Computed values

1. intermetallic BaMg5Tl2 [Immm, No. 71], partner: sapphire(0001): r²SCAN work of adhesion to sapphire(0001) by r2SCAN 1.56 J/m², wetting ratio with sapphire(0001) by r2SCAN 1.07
2. intermetallic Rh2Ir3 [I4/mmm, No. 139]: r²SCAN work of adhesion to sapphire(0001) by r2SCAN 1.38 J/m², energy of the interface with sapphire(0001) by r2SCAN 2.94 J/m², wetting ratio with sapphire(0001) by r2SCAN 0.28
3. hafnium zirconium carbide (HfZrC) [C2/m, No. 12]: r²SCAN work of adhesion to sapphire(0001) by r2SCAN 1.10 J/m²
4. hafnium zirconium carbide (HfZr5C5) [C2/m, No. 12]: r²SCAN work of adhesion to sapphire(0001) by r2SCAN 1.22 J/m², wetting ratio with sapphire(0001) by r2SCAN 0.33